Computed values

When Zr2CN (space group Pmmn) (superlattice with 2/2 periodicity) is calculated with DFT (PBEsol), the volume is 12 Å³/atom.

When TaAl2 (space group Pnma) is calculated with TM, the electronic DOS in a window of about ±0.4 eV centered on the Fermi energy is 0.395 states/eV per atom.

We ran WC on ordered WSi0.5Ge1.5 (space group Amm2) and found that its electronic DOS in a window of about ±0.4 eV centered on the Fermi energy is 0.236 states/eV per atom.

In the lab, GeO2 (rutile, P42/mnm) shows a band gap of 4.6 eV. When β-cristobalite-type germanium oxide (space group I-42d) is calculated with LAK, the theoretical energy band gap is 4.7 eV.